DFT results

cesium thorium telluride (CsTh2Te3) (space group P63/mmc) by DFT-r2SCAN -> mass density 6.98 g/cm3, formation energy with respect to competing phases 61 meV per atom, cohesive energy 4.54 eV/atom, D(EF) 0.63 per eV per atom
BaRuSi (space group P4/nmm) by DFT-r2SCAN -> G-modulus 17 GPa, elastic modulus 42 GPa
PdK2Si5S12 (space group P4/mbm) by DFT-r2SCAN -> mass density 2.13 g/cm3, formation energy with respect to competing phases -2 meV per atom, cohesive energy 4.14 eV/atom
potassium nickel chromium sulfide (KNiCr4S8) (space group C2/m) by DFT-r2SCAN (remark: the magnetic order is undecided) -> site magnetic moment (max.) 2.66 μ_B, net magnetization 0.00 T, modulus of the electron spin polarization P(EF) 0.00 %, FM stabilisation energy against the most favourable competing order -19 meV per magnetic atom
In27CuAs27I (space group R3) by HSEsol -> calculated band gap 0.33 eV
AgCu2PS4 (space group Pmn21), interstitial H by the study of a defect in DD-RSH-CAM (with r²SCAN's lattice and size correction) -> donor level below the CBM (DD-RSH-CAM) 1.45 eV, acceptor charge transition level (CTL) of the defect above EV in DD-RSH-CAM 1.62 eV, deepest defect level from the nearest band edge (DD-RSH-CAM) 1.45 eV, H⁺ interstitial formation energy for EF at the top of the valence band (DD-RSH-CAM, chemical potential set by H2 gas) 0.58 eV
SnPbCa2Si2O10 (space group P-1) by DFT-r2SCAN -> calculated band gap 2.98 eV
scandium hafnium nitride (ScHfN2) (space group P4/nmm) by DFT-r2SCAN -> mass density 9.12 g/cm3, formation energy with respect to competing phases 18 meV per atom, cohesive energy 7.08 eV/atom, D(EF) 0.22 per eV per atom
zirconium manganese iron silicide (Zr4Mn3Fe3Si2) (space group P-6m2) by DFT-r2SCAN -> mass density 6.92 g/cm3, formation energy with respect to competing phases 64 meV per atom, cohesive energy 5.06 eV/atom, D(EF) 0.47 per eV per atom
(2 3 0)-oriented In2CdGeN4 surface (space group Pmn21) by DFT-r2SCAN -> surface energy 1.50 J/m2
CsMg5H11 (space group P21) by r²SCAN+rVV10 -> bulk modulus B0 28 GPa
Be6BCl3F12 (space group R3m), (21-31) surface by DFT-r2SCAN -> surface energy 0.36 J/m2